Simulation summary

crystal, symmetry, case, method, remark, result
BiSb5Se9, -, "free-standing 2D crystal, uniaxial strain εyy = +1.6%, y in-plane and ⊥ shortest lattice vector", LAK, -, CBM effective mass 0.15 m_e
Zn2SSe, P3m1, -, GGA-PBEsol, -, calculated smallest direct gap 1.292 eV
Ge2ZrTiO6, P4/mmm, -, DFT-LDA, -, CBM effective mass 0.25 m_e
Si2GeSn, P-4m2, ε_biax = -1.5% in the (001) plane, HSE06 hybrid DFT, -, calculated smallest direct gap 0.877 eV
GaAlN2, Cm, -, GGA-PBEsol, -, unit-cell edge length a 16.34 Å; b-axis length 3.147 Å; c 5.093 Å; mass density 4.745 g/cc; average distance from each atom to its closest neighbor 1.907 Å; conventional unit-cell parameter β 90.00 degrees
Ba3Ti2SnO9, Pmm2, -, rigid-ion Morse (force field), doubtful, B0 159 GPa
GaAl2Sb2As, P3m1, -, GGA-PBE, -, lowest zone-centre optic mode frequency (negative when imaginary) 44.22 cm^-1
Ge2BiSbS5, R3m, -, rev-vdW-DF2, -, mean atomic volume 23.4 Å³/atom
AlB5N6, P-62m, -, GFN1-xTB (tight binding), doubtful, CBM effective mass 1.22 m_e
FeCo4Ni3, P-4m2, -, PET-OMat-S (machine-learned potential), -, elastic stiffness coefficient c44 141.0 GPa; ν (Hill average) 0.283; aggregate compressional wave velocity VP 5.862 km s⁻¹; transverse sound velocity vt of the polycrystalline aggregate 3.227 km s⁻¹; elastic-constant Debye temperature TD 482.6 K
Cd3SnSe3Te, P3m1, in the Cd3ZnSe3Te lattice, r2SCAN meta-GGA, -, calculated Eg 0.82 eV
Al3As2Sb, P3m1, ε_biax = +1% in the (0001) plane, GGA-PBEsol, -, lowest zone-centre optic mode frequency (negative when imaginary) 36.01 cm^-1